MnRhSbO6 (P-31c) by DFT-HSE06 -> calculated bandgap energy 0.00 eV